Calculated properties

Within HSE06, double perovskite strontium copper tungstate is found to have a calculated direct gap E_g^dir of 3.74 eV and a crystal density of 6.94 g/cc.
Within HSEsol, AsNa (space group P2₁/c) is found to have a magnetic moment of 0.00 μB/atom.
Within PBE0, potassium hexafluorostannate(IV) (K₂SnF₆) (space group Fm3̄m) is found to have an E_form of -2.81 eV per atom.
KAgF4 (space group I4/mcm) was studied in r2SCAN, where its crystal density equals 3.76 g/cc, its decomposition energy (negative if stable) equals -82 meV/atom and its atomisation energy per atom equals 3.13 eV per atom. In experiments on it, the density is 3.81 g/cm³ (KBrF4 type, powder, X-ray density).